Calculated properties

compound; space group; case; functional; remark; result; experiment
monoclinic ordered Zr0.5Ti0.5Se2; P2/m; +3% biaxial strain in the (100) plane, other dimensions held; HSE06+D3(BJ); -; wavenumber of the lowest-lying optical phonon at the Brillouin zone centre (negative if imaginary) 54.31 cm^-1; -
tetragonal Sc2SbTe; P4/mmm; -; DFT-r2SCAN; -; average volume per atom 25.5 Å^3/atom; -
tetragonal Ca2HgNSb; P4/mmm; -; DFT-r2SCAN; -; wavenumber of the lowest-lying optical phonon at the Brillouin zone centre (negative if imaginary) 36.36 cm^-1; -
Cs2KInBr4; P2/m; -; DFT-r2SCAN; -; "wavenumber of the lowest-lying optical phonon at the Brillouin zone centre (negative if imaginary) 13.45 cm^-1; average ε_∞ 2.956; directionally averaged long-wavelength refractive index 1.719"; -
trigonal scandium indium nitride (ScIn2N3); P-3m1; -1.5% biaxial strain in the (0001) plane; QSGW; -; calculated minimum vertical band gap 2.497 eV; -
orthorhombic Ga2AlPAs2; Imm2; -; optB88-vdW; -; calculated minimum vertical band gap 1.217 eV; -
Sc2InN3; P-3m1; at 4 GPa; DFT-r2SCAN; without LO-TO splitting; ω_max(Γ) 646 cm^-1; -
orthorhombic CaLaPdZn2 intermetallic; Imm2; -; AM05; doubtful: it includes the strain energy of another functional's geometry; formation energy -0.43 eV/atom; -
tetragonal Ga4NP2Sb; P-4m2; -; DFT-HSE06; -; bulk modulus B 90 GPa; -
trigonal HgSiAsH; P3m1; -; MN15-L; -; CBM effective mass 0.25 m₀; -
Ca4Se2BrCl3; Cm; -; DFT-PBEsol; -; average volume per atom 28.0 Å^3/atom; -
tetragonal PbGeP2; I-42d; -; DFT-HSE06; -; highest Γ-point phonon frequency of the simulation cell 388.5 cm^-1; -
magnesite (magnesium carbonate); -; -1.5% uniaxial strain along [1-100]; HSE06+BSE; -; "E_b^exc of the direct-exciton ground state 3.371 eV; energy of the lowest optically active exciton 5.715 eV; refractive index n at 589 nm with electron-hole interaction 1.712"; unstrained MgCO3 (magnesite, R-3c): refractive index 1.65 (orientation-averaged, visible, relative to air)
tetragonal zirconium niobium nitride (ZrNbN2); P4/mmm; -; DFT-r2SCAN; -; "D_calc 7.737 g/cm^3; mean nearest-neighbour distance 2.248 Å; average distance between Zr and its 6 nearest neighbours 2.250 Å; average distance between Nb and its 6 nearest neighbours 2.250 Å"; -
GeSi3; I-42d; -; DFT-PBEsol; -; average volume per atom 20.6 Å^3/atom; -
rhombohedral strontium gold phosphide (Sr2AuP); R-3m; -; PET-OMat-S (machine-learned potential); without LO-TO splitting; ω_max(Γ) 208 cm^-1; -
orthorhombic ordered AlP0.25As0.75; Pmm2; -3% uniaxial strain along [001]; DFT-r2SCAN; -; average volume per atom 22.0 Å^3/atom; -
stannite CCdTS; I-42m; +3.6% uniaxial strain along [100]; DFT-r2SCAN; -; "total energy per atom referenced to zero strain 3.714 meV/atom; stress along the uniaxial loading direction (positive for tension) 1.643 GPa"; -
VMnFeSn; F-43m; -; PET-OMat-S (machine-learned potential); -; bulk modulus B 200 GPa; -
LaRh2B2C; I4/mmm; on the lattice of LaRh2B2N; MACE-MPA-0 (machine-learned potential); -; wavenumber of the lowest-lying optical phonon at the Brillouin zone centre (negative if imaginary) 101.5 cm^-1; -
trigonal Al2BAs3; P3m1; +1% uniaxial strain along [0001], other dimensions held; DFT-HSE06; -; calculated minimum vertical band gap 1.203 eV; -
tetragonal SrAlPt2Sn intermetallic; I-4m2; -; DFT-PBEsol; -; "density of electronic states g(E) within roughly 0.2 eV on either side of the Fermi level 0.470 states/eV per atom; Voigt–Reuss–Hill shear modulus 28.67 GPa; aggregate Young's modulus Y (VRH) 78.58 GPa; C11 129.5 GPa; C12 74.71 GPa; C13 90.97 GPa"; -
BaRaZrSnO6; F-43m; -; DFT (LDA); -; static dielectric constant ε_0 24.9; -
hexagonal Al3PAs2; P63mc; on the lattice of Ga3PAs2; HSEsol; -; calculated minimum vertical band gap 2.652 eV; -